DFT results

Task: estimate the PBEsol ΔSCF on HSE06 geometries result for an O atom (bonded to 4 Zr at 2.08 to 2.40 Å; 2.6 Å from the defect's centre; 6.0 Å into the amorphous ZrO2 from the interface) at an O vacancy (charge +2; 5.7 Å into the amorphous ZrO2 from the interface) in a stack of amorphous ZrO2 on amorphous Al2O3 (remark: atoms' shifts narrowly missed their lab check; one small model of the interface; includes a wider rearrangement of the stack).
Answer: ΔEB(O 1s) referenced to the average line position inside the a-ZrO2 layer without the defect 0.29 eV, O 1s ΔBE (initial-state part, ref. mean BE inside a-ZrO2 without the defect) 0.37 eV and O 1s CLS, screening part (ref. mean line inside defect-free a-ZrO2) -0.08 eV

Q: What does HSE06 ΔSCF on r2SCAN+rVV10 geometries give for a C atom (in CH4Al; bonded to 3 H and Al) of the adsorbed product of the step O-AlMe(OiPr)* → O-AlHMe* + Me2C=O (earlier: AlMe2(OiPr) monomer binds at O-H and loses Me as CH4) on (101) surface of α-cristobalite SiO2 with a single-silanol density of 4.9 nm⁻² (coverage 0.61 × 10¹⁴ cm⁻²) (remark: not checked against measurements; the product may have lower forms)?
A: The C 1s XPS chemical shift vs. gas-phase DMAI (its C bonded to 3 H and Al) is -0.65 eV.

Task: estimate the RPBE result for interstitial C in Au (Fm-3m) (in the lowest form on its migration path) (remark: the same calculation in PBEsol missed its lab check).
Answer: one third of the trace of the isotropic elastic dipole tensor, Tr(P)/3 (positive if the defect expands the lattice) 11.1 eV

Task: estimate the DFT-HSE06 result for a complex of Sc substituting for Al and Li substituting for Al (Sc_Al–Li_Al) in wurtzite AlN (P6_3mc, hexagonal) (charge -1, spin 1/2, about Cs symmetry, nucleus: N with 2 Al at 1.85 Å, 1 Sc at 2.05 Å and 1 Li at 2.29 Å, with the most spin).
Answer: isotropic part of the nitrogen-14 hyperfine tensor 20.6 MHz, nitrogen-14 anisotropic hyperfine parameter (A∥ − a)/2 33.1 MHz, CQ(¹⁴N) 5.77 MHz, η 0.26, net unpaired spin inside the atomic Voronoi polyhedron 0.719 electrons and atomic s spin population ρs (PAW sphere) 0.016 electrons

Task: estimate the transition-state theory on HSE06//r2SCAN+rVV10 with r2SCAN+rVV10's prefactor result for a single Pb adatom on monolayer h-BN (remark: the same calculation in r2SCAN+rVV10 missed its lab check on barriers).
Answer: adatom hop rate per path along the easy diffusion direction at 25 °C 9.1e+09 s⁻¹ and adatom hop rate per path along the easy diffusion direction at 100 °C 2.6e+10 s⁻¹

Q: What does HSE06 ΔSCF on r2SCAN+rVV10 geometries give for an S atom (bonded to 2 H, and to Hf of the surface) of intact adsorbed H2S on a-HfO2 (6.7 F/nm²) (coverage 0.84 × 10¹⁴ cm⁻²) (remark: its lab check passed, but had no case like this; one small patch, and a learned potential made the glass; the surface is metastable, as it has a lower form)?
A: The S 2p3/2 binding energy (referenced to the vacuum level of the adsorbate-free surface, calibrated to one measured line) is 170.49 eV.

Task: estimate the rev-vdW-DF2 result for Al(CH3)I* → Al(CH3)* + I* on θ-CuAl2(101) (Al/Cu-terminated).
Answer: length of the breaking Al-I bond in the transition state 3.31 angstrom, abs(ν_imag) at the TS, rigid slab 41 cm^-1, net Bader charge of the adsorbate at the transition state 0.05 e and ΔZPE‡ (forward) -0.01 eV

Q: What does HSE06 on r2SCAN+rVV10 geometries give for a 180° wall with an (100) wall plane in the polar o-phase (Pca2_1) of ZrO2 (tetragonal distortion pattern preserved, polar layers offset by half a unit cell, strain perpendicular to the polar axis of +1.5% along a and 0% along b) (remark: not checked against measurements)?
A: The domain wall energy per unit area is 236.6 mJ/m².

Q: What does optB88-vdW//rev-vdW-DF2 give for the reaction NiCp2* → Ni(Cp)* + (Cp)* on Ni/Si-terminated NiSi(111) precovered with 1.3 (Cp) per nm² (periodic surface cell of 1.54 square nanometres) (remark: the same calculation in rev-vdW-DF2 missed its lab check on clean surfaces' barriers; any barrier to entering the layer is left out; the saddle is mainly another motion than the bond's breaking)?
A: The TS energy vs. gas-phase reactant is -0.64 eV.

Q: What does r2SCAN with semicore states give for a Zn atom (bonded to 4 O at 1.94 to 2.03 Å) in amorphous InZnO_x (In/Zn = 2/1) (no defects, quench #4) (remark: such values missed their lab check; a learned potential made the glass)?
A: The zinc-67 quadrupolar coupling C_Q is 11.3 MHz.

Q: What does harmonic transition-state theory on r2SCAN+rVV10//rev-vdW-DF2 give for H2* → 2 H* on dmpd-precovered Ru(10-15) (1.8 dmpd nm⁻²) (1.69 nm² cell, dmpd: 2,4-dimethylpentadienyl) (remark: the same calculation in rev-vdW-DF2 missed its lab check on clean surfaces' barriers; an adsorbed state may be short-lived; it may split as it lands)?
A: The lg(k_fwd/s⁻¹) at 200 °C is 13.0, the lg(k_fwd/s⁻¹) at 300 °C is 13.1 and the lg(k_fwd/s⁻¹) at 400 °C is 13.1.

Q: What does PBEsol on r2SCAN geometries give for vacancy-mediated Os diffusion in NbC (Fm-3m, cubic) (substituting for C, as a complex with a vacant C site) (remark: the same calculation in r2SCAN missed its lab check; the ideal crystal is unstable in this method)?
A: The Q at fixed vacancy concentration is 2.27 eV.

Q: What does detailed balance with unit sticking on rev-vdW-DF2 give for Al(dmap)(CH3)2 adsorbed on Al-terminated NiAl(100) (dmap: 1-dimethylamino-2-propoxide) (remark: this method missed its lab check on binding energies; some starts fell apart, so it may be short-lived)?
A: The log10 of the rate constant for desorption in s⁻¹ at 200 °C is -3.7, the log10 of the rate constant for desorption in s⁻¹ at 300 °C is 0.3 and the log10 of the rate constant for desorption in s⁻¹ at 400 °C is 3.1.

Task: estimate the HISS result for an O vacancy near the interfaces of HfO2 over SiO2 on Si(001) (2.8 Å into the amorphous HfO2 from interface 3, the second interface of SiO2 with HfO2, at a site bonded to 4 Hf, Fermi level at the VBM of Si, against O2 molecules) (remark: one site in one model; not checked against measurements).
Answer: defect formation energy in charge state 0 6.66 eV

Q: What does ωB97M-V/SMD//B3LYP-D4 give for aqueous hydrolytic cleavage of the Si–Si bond of SiH3–SiH3 by water, a molecular cluster model of silicon (no further explicit solvent waters, etchant at 1 M, direct pathway, no adduct) (remark: this method missed its lab check; a structure keeps a stray imaginary mode)?
A: The electronic energy ΔE of the prereaction complex referenced to the free reactants is -6.4 kJ/mol.

Q: What does DFT-PBEsol give for interstitial C (C_i) diffusion in fcc Ni (path: the lowest for long-range travel) (remark: the same calculation in RPBE missed its lab check)?
A: The lowest eigenvalue of the saddle-point elastic dipole tensor relative to the orientation-averaged ground state (positive for lattice expansion) is 2.9 eV, the intermediate principal value of the saddle-point elastic dipole tensor relative to the orientation-averaged ground state (positive = expansive) is 4.1 eV and the highest principal value of the activation elastic dipole tensor (saddle point minus orientation-averaged ground state, positive for expansion) is 4.1 eV.

Task: estimate the HSE06 on r2SCAN geometries result for bulk BP (F-43m) in which C substitutes for 3.12% of the P (N_C = 1.3×10²¹ cm⁻³) (neutral dopants on a regular lattice, r2SCAN cell of the dopant-free crystal, SOC off) (remark: this method missed its lab check).
Answer: calculated change in Eg on adding as many holes to the undoped host in jellium -0.018 eV, m*_opt (undoped host + jellium, same hole concentration) 0.411 m0 and unscreened intraband plasma energy ħω_p of the undoped host cell charged with an equal number of holes in jellium 2.12 eV

Task: estimate the DFT-r2SCAN result for an In atom (with a share of the trapped electrons; neighbours O at 2.14, 2.22, 2.27, 2.30 and 2.43 Å; nearest metal Zn at 2.68 Å; 1.85 Å from the defect) at an O vacancy (charge 0; the missing O was bonded to 1 In and 2 Zn; nearest metals Zn at 1.6 Å, Zn at 1.6 Å, In at 1.8 Å, In at 3.1 Å and In at 3.6 Å) in amorphous InZnO_x (In/Zn = 5/1) (remark: a learned potential made the glass).
Answer: increase in s-electron count within the atomic sphere relative to the same atom without the defect 0.09

Q: What does ωB97M-V/SMD//B3LYP-D4 with no outer waters give for [Y(C4H3O6)(H2O)6] in water (capped square antiprismatic, singlet, ligand bound by 1 alcohol O and 2 carboxyl O, protonated at alcohol O; ligand, in any protonation state: L-tartrate)?
A: The Y–O(ligand alcohol) Wiberg bond index is 0.51, the minimum WBI of the Y–O bonds to the ligand's carboxyl donor atoms is 0.34, the max WBI(Y–O_carboxyl) is 0.37, the lowest Y–OH2 Wiberg bond index is 0.21 and the max. WBI(Y–OH2) is 0.28.

Q: What does DFT-HSE06 give for Be substituting for Zr (Be_Zr) in PbZrO3 (Pbam, orthorhombic) (remark: the host's gap is unsure)?
A: The E(-2/0) - E_VBM is 0.60 eV and the E_CBM - E(-2/0) is 3.32 eV.

Task: estimate the DFT-r2SCAN result for SiGe (F-43m) with Be on 6.25% of the Si sites (1.5×10²¹ cm⁻³) (ordered alloy, periodic array of neutral dopants, at the undoped r2SCAN lattice, no spin-orbit coupling) (remark: not checked against measurements).
Answer: zone-folding-corrected Fermi velocity ratio vF(doped)/vF(undoped band) 0.99, Bloch spectral weight of the unfolded band at the Fermi level EF 80 %, Be band character at EF 3.4 % and projected weight of the undoped band on the atom to be replaced, at the Fermi surface 2.6 %

Task: estimate the TASK on r2SCAN geometries result for Si_Zn-doped MgZnO2 (Pmc2_1, 3.12% of Zn sites, 6.6×10^20 cm^-3) (ordered alloy, periodic dopants in charge state q = 0, undoped lattice parameters from r2SCAN, w/o SOC) (remark: not checked against measurements).
Answer: dopant-induced energy shift of the lowest-lying state split from the valence-band edge -0.138 eV, spectral weight carried by the lowest component of the split valence band maximum 7 %, doping-induced shift of the second-lowest sublevel of the split valence band edge -0.060 eV, spectral weight of the second-lowest sublevel of the split valence band edge 27 %, shift on doping of the third-lowest level of the split valence band edge 0.079 eV and SW of the third-lowest valence-band-edge sublevel 55 %

Task: estimate the HSE06 on r2SCAN geometries result for a recoiling W atom in WS2 (2H polytype, bonded to 6 S, 150-atom cell at 0 K, at r2SCAN+rVV10's lattice, kicked about 3° off [10-10], 65° from pointing at a bonded neighbour, on a line that passes 1.4 Å from the W atom 2.8 Å ahead, one trajectory after a recoil of 35.7 eV) (remark: not checked against measurements).
Answer: trajectory maximum of E_pot − E_pot(perfect crystal) 29.68 eV

Task: estimate the rev-vdW-DF2 result for HCHO(ads) → CH2(ads) + O(ads) on Me-amd-precovered (2.5 nm⁻²) Ir(111) (1.61 nm² cell, Me-amd: N,N'-dimethylacetamidinate) (remark: this method missed its lab check on clean surfaces' barriers; any barrier to entering the layer is left out).
Answer: TS energy vs. gas-phase reactant -0.02 eV